formula & symmetry & system & functional & remark & result \\
\hline
hexagonal GeSb₄Te₇ & P3̄m1 & Pb_Sb center (site 2 of 2), 1 in 12 & DFT (PBEsol) & doubtful: it includes the strain energy of another functional's geometry & substitution energy -0.28 eV \\
trigonal Pt₂NiCuAl₅ & P3m1 & (112̄0) slab, 4.0 Å film & r2SCAN meta-GGA & - & work function Φ 4.50 eV \\
B1 HfN & - & (110) slab, 9.5 Å film & DFT (PBEsol) & - & DOS within ~0.2 eV of EF 0.400 states/eV per atom \\
rhombohedral GaBN₂ & R3m & (112̄0) slab, 4.3 Å film & PET-OMat-S (machine-learned potential) & - & γ_surf 1.15 J/m² \\